Computed values

r²SCAN+D4 predicts that InAl2NP2(100) surface in No. 44 (film thickness 9.4 Å) has a computed lowest direct bandgap of 1.802 eV.
r²SCAN+D3(BJ)+SOC predicts that the neutral point defect V_La in Ca2La4As3N2 in No. 139 (33-atom host supercell) has an electronic density of states near the Fermi level (within about 0.4 eV) of 0.065 states/eV per atom.
PET-OMat-S+D3(BJ) (machine-learned potential) predicts that BiSb3S2Se4 in No. 6 has a volume of 26 Å³ per atom.
DFT-PBEsol gives HgZnS2 in No. 31 a heat of formation of -0.5 eV/atom.